crystal & symmetry & method & isotropic shear modulus [GPa] & isotropic Young's modulus [GPa] & isotropic Poisson's ratio & elastic constant C11 [GPa] & elastic constant C12 [GPa] & elastic constant C13 [GPa] & experiment \\
\hline
marcasite-type iron diselenide & Pnnm, no. 58 & B3LYP & 84.8 & 193 & 0.140 & 218 & 25.4 & 46.0 & - \\
rock-salt EuSe & Fm-3m & RPBE & 28.6 & 68.2 & 0.195 & 93.9 & 9.0 & 9.0 & C11 116 GPa (cubic, 77 K), C12 12 GPa (cubic, 77 K) \\